H on O's site (1.9 Å into the orthorhombic Hf0.5Zr0.5O2 from the electrode's outer plane that the polarization points towards; nearest its centre are H at 0.0 Å, Hf at 2.0 Å and Ti at 2.0 Å) in a stack of TiN(111)–orthorhombic Hf0.5Zr0.5O2–TiN(111) sandwich structure with its oxygen content raised by 5.6 atoms/nm² was studied in PBEsol on r2SCAN geometries (remark: atoms' shifts narrowly missed their lab check; one small model of the interface; the oxide has a head-to-head domain wall), where its initial-state contribution to the defect-induced Ti 2p binding-energy shift of an atom 3.2 Å from the defect's center equals 0.05 eV, its initial-state contribution to the defect-induced Ti 2p binding-energy shift of an atom 3.3 Å from the defect's center equals -0.29 eV, its initial-state contribution to the defect-induced Zr 3d binding-energy shift of an atom 3.6 Å from the defect's center equals -0.07 eV and its initial-state contribution to the defect-induced N 1s binding-energy shift of an atom 3.6 Å from the defect's center equals -0.09 eV.
Within PBEsol on r2SCAN geometries, interstitial F (2.1 Å into the monoclinic ZrO2(010) from the electrode's outer plane; nearest its centre are F at 0.0 Å, Ti at 2.1 Å and Zr at 2.2 Å) in a stack of metal-insulator-metal stack of monoclinic (010) ZrO2 with (001) TiN electrodes and an additional oxygen dose of 5.5 × 10¹⁴ atoms/cm² (remark: atoms' shifts narrowly missed their lab check; one small model of the interface; includes a wider rearrangement of the stack) is found to have an initial-state contribution to the defect-induced Ti 2p binding-energy shift of an atom 2.1 Å from the defect's center of 0.31 eV, an initial-state contribution to the defect-induced Zr 3d binding-energy shift of an atom 2.2 Å from the defect's center of 0.27 eV, an initial-state contribution to the defect-induced O 1s binding-energy shift of an atom 2.3 Å from the defect's center of 0.10 eV, a defect-induced chemical shift of the oxygen 1s binding energy (initial state, one atom, lower-valued of 2 environments at 2.6 Å from the defect centre) of -0.18 eV, a defect-induced O 1s core-level binding energy shift (initial-state approximation, single atom at 2.6 Å from the defect centre, higher-valued of 2 groups there) of -0.11 eV and an initial-state contribution to the defect-induced N 1s binding-energy shift of an atom 2.6 Å from the defect's center of -0.14 eV.
Interstitial O (4.0 Å into the electrode from the electrode's outer plane; nearest its centre are O at 0.0 Å, Al at 1.8 Å and Ti at 2.0 Å) in a stack of amorphous HfO2 between Ti3AlC(001) electrodes was studied in PBEsol on r2SCAN geometries (remark: atoms' shifts narrowly missed their lab check; one small model of the interface; the stack's own moments are left out), where its defect-induced Ti 2p BE shift without final-state effects (mean of 2 atoms 3.6 Å from the defect center) equals -0.04 eV and its defect-induced Ti 2p BE shift without final-state effects (mean of 2 atoms 3.8 Å from the defect center) equals 0.01 eV.